Computed values

| compound | symmetry | method | permittivity at 633 nm (ε1) | permittivity at 633 nm (ε2) |
|---|---|---|---|---|
| V₆W₅Ge | Immm | r2SCAN | 0.58 | 27 |
| Y₂MgSn₉ | P4/mmm | r2SCAN | -29 | 24 |